Computed values

Crystal & Space group & Case & Method & Remark & Result \\
\hline
Bi₂Ga₂SeS & Cm, no. 8 & 1/1 superlattice & HSE06+D3 & - & atomic volume 28.7 Å³ per atom \\
Co₂AsTe₂ & - & two-dimensional crystal, parallel-stacked bilayer, Te on top of Co & HISS+SOC & - & calculated band gap E_g 0.00 eV \\
PtAu5 & P4/mmm & - & r²SCAN & - & D(E) averaged from about 0.4 eV below to about 0.4 eV above E_F 0.359 states/eV per atom \\
Co2ZrGe2 & I4/mmm & - & r²SCAN & - & calculated density 8.193 g/cm³; average nearest-neighbour interatomic distance 2.418 Å; a-axis length 3.794 Å; c lattice constant 9.977 Å; mean nearest-neighbour (NN) distance of germanium for a coordination number of 5 2.316 Å \\
AgLi₃H₄S₄ & P2, no. 3 & - & r²SCAN & - & directional harmonic mean hole mass ⟨1/m_h*⟩⁻¹ 1.062 m_e \\
ZrCr2Se & Cmcm & - & PBEsol & not the ground state; doubtful & calculated band gap E_g 0.00 eV \\
FeNbZr & Pmmn, no. 59 & 2/2 superlattice & PBEsol+DMFT & - & largest long-lived d-shell local moment in the paramagnetic state 0.656 μ_B; maximum equal-time d-shell moment 1.835 μ_B; quasi-particle mass in units of the bare band mass 1.666 \\
LaCuSi & P63/mmc & - & optB88-vdW & - & calculated band gap E_g 0.00 eV \\
Cs2BiSbTe4 & Pm & 1 + 1 superlattice & HSE06 & - & calculated band gap E_g 1.16 eV \\
Ag2BiSb & Pmma & 1 + 1 superlattice & r²SCAN & - & calculated density 9.543 g/cm³; average nearest-neighbour interatomic distance 2.911 Å; a-axis length 5.932 Å; b lattice parameter 4.154 Å; c lattice constant 7.717 Å; mean nearest-neighbour (NN) distance of bismuth for a coordination number of 12 3.342 Å \\
ordered Hf₀.₅Ti₀.₅Ag & Pmm2, no. 25 & 3/3 superlattice & MACE-MPA-0 (machine-learned potential) & - & B_0 121 GPa \\
Li₂SrO₂ & I4₁/amd, no. 141 & - & HSE06 & - & calculated band gap E_g 4.65 eV \\